{"formula": "SrIrIn₄ (001)", "sg": "Pmma", "xc": "DFT (r2SCAN)", "work function [eV]": 3.13}